First-principles data

compound; case; theory; remark; result
Mo(CH2CHCH2) adsorbed on Mo(111); -; rev-vdW-DF2; -; "sum of net atomic Bader charges over the adsorbate -0.36 e; ΔWF on adsorption, 1.2 nm² per adsorbate -0.29 eV; highest adsorbate normal-mode frequency (harmonic approximation) 3040 cm⁻¹"
SiMe3(OMe) adsorbed on amorphous SiO2 with 4.1 F per nm²; adsorbed without dissociation, 0.69/nm²; r²SCAN+rVV10; "one small patch, and a learned potential made the glass; the surface is metastable, as it has a lower form"; "adsorbate charge state from Bader charge analysis (net charge, electron gain negative) 0.04 e; adsorption-induced vacuum level shift -0.20 eV"
trisilylamine adsorbed on bare TiN(100); adsorbed without dissociation, 0.86/nm²; r²SCAN+rVV10; at best metastable, as a reacted form is lower in r2SCAN+rVV10; "adsorbate charge state from Bader charge analysis (net charge, electron gain negative) 0.04 e; adsorption-induced work function change 0.26 eV"
CCHCHCHCCHCH2CO on Rh(211); -; rev-vdW-DF2; -; "sum of net atomic Bader charges over the adsorbate -0.97 e; ΔWF on adsorption, 1.07 nm² per adsorbate -0.60 eV; highest adsorbate normal-mode frequency (harmonic approximation) 3047 cm⁻¹"
clean MgO(100) with adsorbed N2H4; adsorbed without dissociation, 0.71/nm²; r²SCAN+rVV10; -; "adsorbate charge state from Bader charge analysis (net charge, electron gain negative) -0.04 e; adsorption-induced vacuum level shift -0.69 eV"
EtOH adsorbed on fluorinated α-Al2O3(0001), with 15.3 bridging F per nm²; adsorbed without dissociation, 0.73/nm²; r²SCAN+rVV10; -; "adsorbate charge state from Bader charge analysis (net charge, electron gain negative) 0.02 e; adsorption-induced vacuum level shift -0.14 eV"
WCl5 on hydroxylated anatase TiO2(001) with 4.7 terminal OH per nm²; adsorbed without dissociation, 0.78/nm²; r²SCAN+rVV10; "the real surface's reconstruction is left out; a bond of the surface opens"; "adsorbate charge state from Bader charge analysis (net charge, electron gain negative) -0.31 e; adsorption-induced vacuum level shift 0.53 eV; adsorbate spin magnetic moment from Hirshfeld partitioning (absolute value) 0.99 Bohr magnetons"
clean AlN(10-10) with adsorbed HCOOH; adsorbed without dissociation, 1.08/nm²; r²SCAN+rVV10; at best metastable, as a reacted form is lower in r2SCAN+rVV10; "adsorbate charge state from Bader charge analysis (net charge, electron gain negative) -0.56 e; adsorption-induced vacuum level shift 0.80 eV"
HfCp2Cl2 adsorbed on bare θ-TaN(0001), ending in Ta; adsorbed without dissociation, 1.12/nm²; r²SCAN+rVV10; "partly dissociated, with a bond stretched by over 18%; the surface is metastable, as it has a lower form; at best metastable, as a reacted form is lower in r2SCAN+rVV10"; "adsorbate charge state from Bader charge analysis (net charge, electron gain negative) -1.70 e; adsorption-induced work function change -1.37 eV"
adsorbed Cl atom on I-precovered Ir(111), I precoverage 5.8 × 10¹⁴ cm⁻²; slab area 1.03 × 10⁻¹⁴ cm² per cell; rev-vdW-DF2; -; "sum of net atomic Bader charges over the adsorbate -0.47 e; work function change upon adsorption, ΔΦ 0.17 eV; highest adsorbate normal-mode frequency (harmonic approximation) 258 cm⁻¹"
HF/Si(100) adsorption system, bare p(2×2) substrate with buckled dimers; adsorbed without dissociation, 0.85/nm²; r²SCAN+rVV10; at best metastable, as a reacted form is lower in r2SCAN+rVV10; "adsorbate charge state from Bader charge analysis (net charge, electron gain negative) -0.07 e; adsorption-induced vacuum level shift -0.05 eV"
tBuOH adsorbed on bare CoSi2(111), ending in a Si-Co-Si trilayer; coverage 0.91 per nm², intact; r²SCAN+rVV10; -; "adsorbate charge state from Bader charge analysis (net charge, electron gain negative) -0.08 e; adsorption-induced work function change -1.39 eV"
CHC adsorbed on Ni(111); -; rev-vdW-DF2; -; "sum of net atomic Bader charges over the adsorbate -0.67 e; ΔWF on adsorption, 0.85 nm² per adsorbate -0.23 eV; highest adsorbate normal-mode frequency (harmonic approximation) 3028 cm⁻¹"
W(CO)6 on amorphous HfO2 with 6.7 OH/nm²; adsorbed without dissociation, 0.84/nm²; r²SCAN+rVV10; one small patch, and a learned potential made the glass; "adsorbate charge state from Bader charge analysis (net charge, electron gain negative) -0.03 e; adsorption-induced vacuum level shift -0.03 eV"
RhF adsorbate on the Al/Rh-terminated RhAl(110) facet; -; rev-vdW-DF2; -; "sum of net atomic Bader charges over the adsorbate -1.17 e; ΔWF on adsorption, 1.01 nm² per adsorbate 0.83 eV; highest adsorbate normal-mode frequency (harmonic approximation) 574 cm⁻¹"
CHCHCHCHCCHC on Ru(10-11); -; rev-vdW-DF2; -; "sum of net atomic Bader charges over the adsorbate -1.28 e; ΔWF on adsorption, 0.93 nm² per adsorbate -0.77 eV; highest adsorbate normal-mode frequency (harmonic approximation) 3042 cm⁻¹"
Si* on Al/Sc-terminated Al3Sc(111); -; rev-vdW-DF2; -; "sum of net atomic Bader charges over the adsorbate -1.56 e; ΔWF on adsorption, 1.16 nm² per adsorbate 0.01 eV; highest adsorbate normal-mode frequency (harmonic approximation) 237 cm⁻¹"
NH3 adsorbed on hydroxylated monoclinic ZrO2(-111), with 2.3 terminal OH, 2.3 bridging OH and 2.3 H2O per nm²; coverage 0.75 per nm², intact; r²SCAN+rVV10; -; "adsorbate charge state from Bader charge analysis (net charge, electron gain negative) 0.08 e; adsorption-induced vacuum level shift -0.44 eV"
surface-bound SiH3SiHSiH3 on PtSi (011) in the b < a < c axis setting, Si-terminated; -; rev-vdW-DF2; -; "sum of net atomic Bader charges over the adsorbate 0.15 e; ΔWF on adsorption, 1.58 nm² per adsorbate -0.16 eV; highest adsorbate normal-mode frequency (harmonic approximation) 2155 cm⁻¹"
CHNH adsorption on Ni-terminated δ-Ni2Si(100), axes ordered b < a < c; -; rev-vdW-DF2; -; "sum of net atomic Bader charges over the adsorbate -0.33 e; ΔWF on adsorption, 1.05 nm² per adsorbate -0.49 eV; highest adsorbate normal-mode frequency (harmonic approximation) 3319 cm⁻¹"
cyclic fragment cyclo[CH(SiCl)CHCHCHCH] on Ru/Si-terminated RuSi(110) with CsCl-type structure; -; rev-vdW-DF2; -; "sum of net atomic Bader charges over the adsorbate -0.02 e; ΔWF on adsorption, 0.97 nm² per adsorbate -0.49 eV; highest adsorbate normal-mode frequency (harmonic approximation) 3102 cm⁻¹"
atomic C adsorbed on Al-terminated Al3Ti(110); -; rev-vdW-DF2; -; "sum of net atomic Bader charges over the adsorbate -2.43 e; ΔWF on adsorption, 1.4 nm² per adsorbate 0.01 eV; highest adsorbate normal-mode frequency (harmonic approximation) 540 cm⁻¹"
SO2 adsorbed on a free monolayer of MoS2; coverage 0.72 per nm², intact; r²SCAN+rVV10; -; "adsorbate charge state from Bader charge analysis (net charge, electron gain negative) -0.04 e; adsorption-induced vacuum level shift 0.00 eV"
Al(acac)(CH3) adsorbed on Al-terminated θ-CuAl2(001) precovered with 10.9 O per nm²; 1.46 nm² cell, acac: acetylacetonate; rev-vdW-DF2; "the surface itself rearranges; the layer rearranges into a lower form than its reference; the layer has a lower arrangement that the search missed; may include a further rebuilding of the surface"; "sum of net atomic Bader charges over the adsorbate 0.85 e; work function change upon adsorption, ΔΦ -0.80 eV; highest adsorbate normal-mode frequency (harmonic approximation) 3120 cm⁻¹"